Simulation summary

Crystal  Symmetry  System  Theory  Remark  Result
Ca3YHf2As6  C2/m  -  HSE06  -  density of states within about 0.4 eV of the Fermi energy 0.223 states/eV per atom
Li2MgIn  Fm-3m  Cu substituting for Li, 1 in 16  HSE03  -  density of states within about 0.4 eV of the Fermi energy 0.259 states/eV per atom
La3Pt4Zn4  C2/m  neutral La interstitial, 33-atom cell  r²SCAN+SOC  -  density of states within about 0.4 eV of the Fermi energy 0.513 states/eV per atom
Pd2CuSn  P4/mmm  neutral Pd-on-Sn antisite, 32-atom cell  AM05  -  density of states within about 0.4 eV of the Fermi energy 0.343 states/eV per atom
infinite-layer SrCuO2  -  Zn_Cu, 1 in 8  EV93  -  density of states within about 0.4 eV of the Fermi energy 0.157 states/eV per atom
SrAlSi2  P-3m1  neutral Al vacancy, 32-atom cell  HSE06  -  density of states within about 0.4 eV of the Fermi energy 0.224 states/eV per atom
BaPtZn  P63/mmc  Sr substituting for Ba, 1 in 8  PBEsol  doubtful  density of states within about 0.4 eV of the Fermi energy 0.394 states/eV per atom
Hf6GaSb2  P-62m  -  rSCAN  -  density of states within about 0.4 eV of the Fermi energy 0.354 states/eV per atom
Y5ScSb6  C2/m  -  BEEF-vdW  -  density of states within about 0.4 eV of the Fermi energy 0.159 states/eV per atom
YPdZn4  F-43m  -  HSE06  -  density of states within about 0.4 eV of the Fermi energy 0.451 states/eV per atom
Hf5S8  R-3m  Br_S (3-fold site), 1 in 16  r2SCAN  -  density of states within about 0.4 eV of the Fermi energy 0.323 states/eV per atom
LaZnAsN  P63mc  -  N12  -  density of states within about 0.4 eV of the Fermi energy 0.841 states/eV per atom
Ca2Ni3CuGa4  P-4m2  neutral Va_Ni (5-fold site), 30-atom cell  HISS  -  density of states within about 0.4 eV of the Fermi energy 0.391 states/eV per atom
Hf2Ta3VC6  P3m1  neutral Va_C (site 2 of 6), 48-atom cell  r²SCAN+SOC  -  density of states within about 0.4 eV of the Fermi energy 0.292 states/eV per atom
FeGa5  I4/mcm  -  r2SCAN  -  density of states within about 0.4 eV of the Fermi energy 0.417 states/eV per atom; spin polarisation near the Fermi level -31.43 %; maximum local spin moment 1.697 μ_B
Y2PdGa  Fm-3m  La_Y, 1 in 16  HSE06  -  density of states within about 0.4 eV of the Fermi energy 0.495 states/eV per atom
MgPtAu6  C2/m  -  PBEsol  -  density of states within about 0.4 eV of the Fermi energy 0.340 states/eV per atom
NbWS2Se2  P3m1  As_Se (site 3 of 4), 1 in 16  rVV10  -  density of states within about 0.4 eV of the Fermi energy 0.413 states/eV per atom
Y2Pd2Ga  P4/mbm  neutral Va_Pd, 30-atom cell  HSE06  -  density of states within about 0.4 eV of the Fermi energy 0.456 states/eV per atom
Hf3RhCu2Al3  P31m  -  r²SCAN+rVV10  -  density of states within about 0.4 eV of the Fermi energy 0.566 states/eV per atom
MgYSc2Cu4  R-3m  neutral B_i, 32-atom cell  PBEsol  -  density of states within about 0.4 eV of the Fermi energy 0.650 states/eV per atom
Ta10Ge7  P-31m  -  r2SCAN  -  density of states within about 0.4 eV of the Fermi energy 0.434 states/eV per atom
Ni5Cu3In4  P3m1  Pd_Cu (next to 5 In and 9 Ni), 1 in 9  r²SCAN+rVV10  -  density of states within about 0.4 eV of the Fermi energy 0.537 states/eV per atom
WSi2C3  P3m1  -  MS2  -  density of states within about 0.4 eV of the Fermi energy 0.293 states/eV per atom
Ti4MoC5  R-3m  Zr_Ti (site 1 of 2), 8.33% Zr  r²SCAN+SOC  doubtful: the cells may differ in a second way, such as a distortion that only some of them made, so their differences needn't come from the stated change  density of states within about 0.4 eV of the Fermi energy 0.243 states/eV per atom
TiRuGe  Pnma  -  r2SCAN  -  density of states within about 0.4 eV of the Fermi energy 0.457 states/eV per atom
Y6AlSb2  P-62m  neutral C_i, 27-atom cell  HSE06  -  density of states within about 0.4 eV of the Fermi energy 0.849 states/eV per atom
Sr3Rh2Cu  R-3c  -  LDA  -  density of states within about 0.4 eV of the Fermi energy 0.648 states/eV per atom
Mg4IrRhSn2  P-6m2  neutral Sn vacancy (next to 3 Rh), 32-atom cell  r²SCAN+SOC  -  density of states within about 0.4 eV of the Fermi energy 0.423 states/eV per atom
AgSnBi  R-3m  neutral Ag_i, 24-atom cell  optB88-vdW  -  density of states within about 0.4 eV of the Fermi energy 0.323 states/eV per atom
Ir4NbSn7  Immm  close pair  AM05  -  density of states within about 0.4 eV of the Fermi energy 0.385 states/eV per atom
MgY3N  Pm-3m  neutral Va_Mg, 40-atom cell  HSE06  -  density of states within about 0.4 eV of the Fermi energy 0.589 states/eV per atom